Al3InPt4Ca2 (space group #115)
functional: DFT (r2SCAN)
absorptive part of the interband relative permittivity at 0.5 eV: 104
absorptive part of the interband relative permittivity at 0.75 eV: 64
absorptive part of the interband relative permittivity at 1 eV: 38
absorptive part of the interband relative permittivity at 1.25 eV: 28
absorptive part of the interband relative permittivity at 1.5 eV: 21
absorptive part of the interband relative permittivity at 2 eV: 12

AlCr2V2 (space group #166)
functional: DFT (r2SCAN)
absorptive part of the interband relative permittivity at 3 eV: 27
absorptive part of the interband relative permittivity at 5 eV: 9.4

Ti4HfN4 (space group #87)
functional: DFT (r2SCAN)
absorptive part of the interband relative permittivity at 0.5 eV: 63
absorptive part of the interband relative permittivity at 0.75 eV: 44
absorptive part of the interband relative permittivity at 1 eV: 33
absorptive part of the interband relative permittivity at 1.25 eV: 33
absorptive part of the interband relative permittivity at 1.5 eV: 33
absorptive part of the interband relative permittivity at 2 eV: 25

Sn4Cu4Gd3 (space group #71)
functional: DFT (r2SCAN)
absorptive part of the interband relative permittivity at 3 eV: 16
absorptive part of the interband relative permittivity at 5 eV: 9.0

Ga3Rh2Sr4 (space group #12)
functional: DFT (r2SCAN)
absorptive part of the interband relative permittivity at 0.5 eV: 51
absorptive part of the interband relative permittivity at 0.75 eV: 35
absorptive part of the interband relative permittivity at 1 eV: 34
absorptive part of the interband relative permittivity at 1.25 eV: 22
absorptive part of the interband relative permittivity at 1.5 eV: 16
absorptive part of the interband relative permittivity at 2 eV: 9.7

Ti5AlSb3 (space group P63/mcm)
functional: DFT (r2SCAN)
absorptive part of the interband relative permittivity at 0.5 eV: 65
absorptive part of the interband relative permittivity at 0.75 eV: 59
absorptive part of the interband relative permittivity at 1 eV: 42
absorptive part of the interband relative permittivity at 1.25 eV: 31
absorptive part of the interband relative permittivity at 1.5 eV: 22
absorptive part of the interband relative permittivity at 2 eV: 17

Pd2YGe (space group #62)
functional: DFT (r2SCAN)
absorptive part of the interband relative permittivity at 3 eV: 12
absorptive part of the interband relative permittivity at 5 eV: 7.2

Pt5AlSb (space group P4/mmm)
functional: DFT (r2SCAN)
absorptive part of the interband relative permittivity at 3 eV: 12
absorptive part of the interband relative permittivity at 5 eV: 6.2

SnSe3 (space group #11)
functional: r2SCAN+rVV10
absorptive part of the interband relative permittivity at 0.5 eV: 24
absorptive part of the interband relative permittivity at 0.75 eV: 28
absorptive part of the interband relative permittivity at 1 eV: 34
absorptive part of the interband relative permittivity at 1.25 eV: 24
absorptive part of the interband relative permittivity at 1.5 eV: 19
absorptive part of the interband relative permittivity at 2 eV: 16

Ce2Rh3Be (space group R-3m)
functional: DFT (r2SCAN)
absorptive part of the interband relative permittivity at 0.5 eV: 62
absorptive part of the interband relative permittivity at 0.75 eV: 50
absorptive part of the interband relative permittivity at 1 eV: 40
absorptive part of the interband relative permittivity at 1.25 eV: 35
absorptive part of the interband relative permittivity at 1.5 eV: 32
absorptive part of the interband relative permittivity at 2 eV: 33

C15 LaNi2 (space group Fd-3m)
functional: DFT (r2SCAN)
absorptive part of the interband relative permittivity at 0.5 eV: 37
absorptive part of the interband relative permittivity at 0.75 eV: 69
absorptive part of the interband relative permittivity at 1 eV: 57
absorptive part of the interband relative permittivity at 1.25 eV: 47
absorptive part of the interband relative permittivity at 1.5 eV: 29
absorptive part of the interband relative permittivity at 2 eV: 25

Hf2RuPt (space group Cmcm)
functional: DFT (r2SCAN)
absorptive part of the interband relative permittivity at 3 eV: 16
absorptive part of the interband relative permittivity at 5 eV: 12